DFT results

| crystal | symmetry | functional | remark | result |
|---|---|---|---|---|
| LuScTi4Co6 | I4/mmm | r2SCAN | - | V/N 14.4 Å3/atom |
| TiWN2 | Pmmn | r2SCAN | - | formation enthalpy -1.12 eV/atom |
| Ta2ZrWC3 | R3m | OFR2 | doubtful: it includes the strain energy of another functional's geometry | formation enthalpy -0.58 eV/atom |
| LaIrCu | Imma | LDA | - | formation enthalpy -0.48 eV/atom |
| Ba2AsCl | P4/mmm | HSE06 | - | V/N 36.0 Å3/atom |
| AlGa3NAs3 | Pm | r2SCAN | - | electronic density of states near the Fermi level (within about 0.2 eV) 0.020 states/eV per atom |
| Rb2NaLiTe2 | P-4m2 | PBEsol | - | ρ_calc 3.697 g cm⁻³; average nearest-neighbour interatomic distance 3.238 Å; unit cell dimension a 5.031 Å; c lattice constant 8.095 Å; average distance from the Rb site to its 9 nearest neighbors 3.721 Å |
| BeMgSn2P4 | I-42m | rVV10 | - | min. optical phonon freq. at Γ (imag. as negative) 90.37 1/cm |
| In2GeF4 | I4/mmm | MS0 | - | hole eff. mass (directional harmonic avg.) 2.000 mₑ |
| Ca3Al4Cd2 | P-62m | PBEsol | - | min. optical phonon freq. at Γ (imag. as negative) 82.71 1/cm; basal-plane ρe-ph at 300 K 36.25 μΩ·cm; c-axis electron-phonon resistivity at 300 K 18.69 μΩ·cm; electron-phonon coupling strength λ 0.317; mean free path le of conduction electrons at 300 K 7.979 nm |
| Ta2Sn | I4/mmm | PBEsol | - | min. optical phonon freq. at Γ (imag. as negative) 153.4 1/cm; basal-plane ρe-ph at 300 K 21.46 μΩ·cm; c-axis electron-phonon resistivity at 300 K 17.44 μΩ·cm; electron-phonon coupling strength λ 0.309; mean free path le of conduction electrons at 300 K 8.631 nm |
| Mg4TeSe3 | Pm-3m | PBEsol | - | theoretical energy band gap 1.20 eV |
| Hf3TiO8 | C2/m | HSE06 | - | ρ_calc 8.212 g cm⁻³; average nearest-neighbour interatomic distance 2.011 Å; unit cell dimension a 9.517 Å; unit-cell parameter b 6.319 Å; c lattice constant 4.784 Å; conventional-cell β 90.09 degrees |
| Lu2O2S | P63/mmc | PET-OMat-S+D3(BJ) (machine-learned potential) | - | V/N 15.0 Å3/atom |
| NbC | Pm-3m | PBEsol | - | electronic density of states near the Fermi level (within about 0.2 eV) 1.036 states/eV per atom |
| NaPdO6Br | P312 | SevenNet-0+D3(BJ) (machine-learned potential) | - | elastic stiffness coefficient c44 14.25 GPa; Poisson's ratio (Voigt–Reuss–Hill average) 0.287; polycrystalline longitudinal sound velocity 4.366 km s⁻¹; isotropic aggregate VS 2.388 km s⁻¹; Debye temperature from elastic constants 336.7 K |